Computed values

Calculations on TaPb₂ScO₆ (space group Amm2, orthorhombic) with PBE yield a mean atomic volume of 14.2 Å3/atom.